Sc4SnS2 [Cmcm] by r²SCAN -> N(EF) with SOC 0.61 per eV per atom
AuH3SI3 [Pc] by r²SCAN+rVV10 -> N(EF) with SOC 0.07 per eV per atom
Zr6Ir5Pd [P2/m] by r²SCAN -> N(EF) with SOC 0.67 per eV per atom
Sc3PdPt2In3 [P-62m] by r²SCAN -> N(EF) with SOC 0.56 per eV per atom
Ta3Pd3Te14 [P2_1/m] by r²SCAN+rVV10 -> N(EF) with SOC 0.36 per eV per atom
Au3Ge2Sb2 [C2/m] by r²SCAN -> N(EF) with SOC 0.33 per eV per atom
Ce3RhPt2InPb2 [Amm2] by r²SCAN -> N(EF) with SOC 1.08 per eV per atom
Au5Zn2In [Cmmm] by r²SCAN -> N(EF) with SOC 0.22 per eV per atom
BaAuAmSe3 [Cmcm] by r²SCAN+rVV10 -> N(EF) with SOC 0.65 per eV per atom
Mn2TaGe [I4/mmm] by r²SCAN -> N(EF) with SOC 0.63 per eV per atom
SrAu4Ga [Cmcm] by r²SCAN -> N(EF) with SOC 0.33 per eV per atom
Ca2Pt3CuAs4 [P-4m2] by r²SCAN -> N(EF) with SOC 0.26 per eV per atom
FeNi14Ir [Amm2] by r²SCAN -> N(EF) with SOC 1.03 per eV per atom, spin-orbit-corrected cohesive energy E_coh 4.69 eV per atom
LaNiRhSbP [P4/nmm] by r²SCAN -> N(EF) with SOC 0.40 per eV per atom
La2PtCu3As4 [P-4m2] by r²SCAN -> N(EF) with SOC 0.30 per eV per atom
Sc3Pt4Zn [P4/mmm] by r²SCAN -> N(EF) with SOC 0.38 per eV per atom, spin-orbit-corrected cohesive energy E_coh 5.39 eV per atom